Simulation summary

## YBiS2Se (P2/m)
HISS+SOC results
remark: doubtful: it includes the strain energy of another functional's geometry
energy relative to the composition-weighted average of Bi2S2Se and Y2S2Se in their R-3m forms: -2.371 meV/atom